Calculated properties

In the lab, unstrained HMnO2 (manganite, P21/c) shows a density of 4.32 g/cm³ (average for natural mineral samples). LDA gives HMnO2 in P21/c (-1.5% uniaxial strain along [100]) a lattice constant a of 4.962 Å, a lattice constant b of 4.745 Å, a lattice constant c of 5.042 Å, a density of 5.363 g/cm³, a mean distance to the nearest neighbour of 1.365 Å and a shortest distance from O to its first shell of neighbours of 1.163 Å.